DFT results

the reaction AlH(CH3)* → Al(CH3)* + H* on Al-terminated D023-ZrAl3(110) | optB88-vdW//rev-vdW-DF2 (remark: this method puts whole depositions too far uphill) | ΔE_rxn (species adsorbed separately) 0.09 eV
hydroxylated monoclinic HfO₂(1̄11) surface (2.3 terminal OH/nm², 2.3 bridging OH/nm²), C atom (in C6H14O2Ti; bonded to H, O and 2 C; C-O 1.42 Å, C-C 1.52 Å) of the adsorbed product of the step O-H* + O-Ti(OiPr)3* → (O)2Ti(OiPr)2* + iPrOH (earlier: Ti(OiPr)4 binds at O-H and loses OiPr as iPrOH), coverage 0.76 × 10¹⁴ cm⁻² | HSE06 ΔSCF on r2SCAN+rVV10 geometries (remark: not checked against measurements; the product may have lower forms) | core-level C 1s binding-energy shift (relative to C bonded to H, O and 2 C in gaseous Ti(OiPr)4) -0.12 eV
rock-salt magnesia, Ni_Mg, in the q = +2 charge state | HSE06 (partly with r2SCAN force constants) + T-matrix (remark: not checked against measurements; the defect's scattering is probably a little low; a charged defect's resonance can depend on the cell's size) | lowest-lying phonon scattering resonance frequency, phase-shift derived, sharp or broad 11 THz
an extra Rh atom in borosilicate glass with four B to 15 Si, charge +2, Fermi level at mid-gap, mean over cells' lowest sites | r2SCAN meta-GGA (remark: not checked against measurements; the glass is a bond-switching model) | dissolution energy relative to bulk Rh 6.51 eV | formation energy with μ_Rh set to the energy of an isolated Rh atom 1.10 eV
α-quartz silicon dioxide (P3₂21), Hf_Si-Oᵢ complex, charge +2, spin 1, about C1 symmetry, nucleus: O with 2 Si at 1.57 to 1.64 Å, 3.14 Å from the atom with the most spin | DD-PBE0 on HSE06 geometries | ¹⁷O isotropic hyperfine coupling constant -2.20 MHz | A_dip(¹⁷O) (A∥ = A_iso + 2A_dip) -0.88 MHz | nuclear quadrupole coupling constant of ¹⁷O -5.43 MHz | spin-up minus spin-down electron count in the atom's Voronoi cell 0.006 electrons
polar orthorhombic (Pca21) Hf0.5Zr0.5O2 with Ge on 3.12% of the cation sites and Ce on 3.12% of the cation sites, stress-free, one quasi-random Hf15Zr15GeCeO64 cell | r2SCAN+rVV10 | Q_Bader(Ge), mean 2.50 e | Q_Bader(Hf), mean 2.73 e | Q_Bader(Zr), mean 2.69 e | Q_Bader(Ce), mean 2.41 e | Q_Bader(O), mean -1.35 e
amorphous gallium-zinc oxide (2:1 Ga:Zn), O atom (bonded to 3 Ga; to 2 Ga and 1 Zn without the defect; 1.69 Å from the defect) at an O vacancy (charge +2; the missing O was bonded to 2 Ga and 1 Zn; nearest metals Ga at 1.9 Å, Ga at 2.0 Å, Zn at 2.0 Å, Zn at 3.2 Å and Ga at 3.3 Å) | r2SCAN meta-GGA (remark: such values missed their lab check; a learned potential made the glass; includes a lasting rearrangement of the glass) | ¹⁷O quadrupole coupling constant (C_Q) 4.61 MHz | EFG asymmetry parameter η 0.30
reaction Zn(iPr-amd)(C2H5)* → Zn(iPr-amd)* + C2H5* on Cu(111), iPr-amd: N,N'-diisopropylacetamidinate | RPBE//rev-vdW-DF2 (remark: this method puts whole depositions too far uphill) | ΔE_rxn (species adsorbed separately) -0.69 eV